{"formula": "ScPd4", "sg": "Imma, No. 74", "xc": "r²SCAN", "states at the Fermi level per eV per atom of its element (Sc 3d)": 0.26, "states at the Fermi level per eV per atom of its element (Pd 4d)": 0.51}
{"formula": "Mn2UNpO8", "sg": "Cmmm, No. 65", "xc": "HSE", "sizes of the largest moments within atomic spheres (Mn) [μB]": 4.12, "sizes of the largest moments within atomic spheres (Np) [μB]": 1.18, "sizes of the largest moments within atomic spheres (U) [μB]": 0.14}
{"formula": "C14H14Br2NbO4", "sg": "C2/c, No. 15", "xc": "r²SCAN+rVV10", "mean Bader basin volume (Nb) [Å³]": 13.0, "mean Bader basin volume (H) [Å³]": 5.9, "mean Bader basin volume (C) [Å³]": 9.1, "mean Bader basin volume (O) [Å³]": 15.5, "mean Bader basin volume (Br) [Å³]": 39.9}
{"formula": "YBi3O4Cl4", "sg": "Pmm2, No. 25", "xc": "r²SCAN+rVV10", "electrons per atom (filled shells, Y 4d)": 1.2, "band centre from the valence band top (filled shells, Y 4d) [eV]": -2.62, "electrons per atom (filled shells, Bi 6s)": 1.8, "band centre from the valence band top (filled shells, Bi 6s) [eV]": -8.03, "electrons per atom (filled shells, Bi 6p)": 1.3, "band centre from the valence band top (filled shells, Bi 6p) [eV]": -3.37}
{"formula": "NaSrBiCl6", "sg": "P-31c, No. 163", "xc": "r²SCAN+rVV10", "volume [Å³/atom]": 29.1}
{"formula": "TbPt2Si", "sg": "Pnma, No. 62", "xc": "r²SCAN", "nearest neighbours (Pt–Si) [Å]": 2.47, "nearest neighbours (Tb–Si) [Å]": 2.97}
{"formula": "Li2NiGaO4", "sg": "P2/m", "xc": "r²SCAN+U", "hole mass (at 19° from a) [m_e]": 0.68, "hole mass (along b) [m_e]": 2.3, "hole mass (at 19° from the normal to the ab plane) [m_e]": 2.7}
{"formula": "SrMgAl2", "sg": "Cmcm, No. 63", "xc": "r²SCAN", "elastic constant (C11) [GPa]": 88.5, "elastic constant (C12) [GPa]": 19.3, "elastic constant (C13) [GPa]": 22.7, "elastic constant (C22) [GPa]": 81.3, "elastic constant (C23) [GPa]": 13.5, "elastic constant (C33) [GPa]": 98.0}
{"formula": "CoMoSeO6", "sg": "P21212, No. 18", "xc": "r²SCAN+U+rVV10", "nearest neighbours (Mo–O) [Å]": 1.70, "nearest neighbours (Se–O) [Å]": 1.73, "nearest neighbours (Co–O) [Å]": 2.07}
{"formula": "Hf6Al6N", "sg": "Fd-3m, No. 227", "xc": "r²SCAN", "permittivity at 633 nm (ε1)": 5.6, "permittivity at 633 nm (ε2)": 19}
{"formula": "Mg3IrIn", "sg": "P21/m, No. 11", "xc": "r²SCAN", "permittivity at 633 nm (ε1)": -1.8, "permittivity at 633 nm (ε2)": 19}
{"formula": "Zr2TaRu5Si2", "sg": "P4/mbm", "xc": "r²SCAN", "volume [Å³/atom]": 15.4}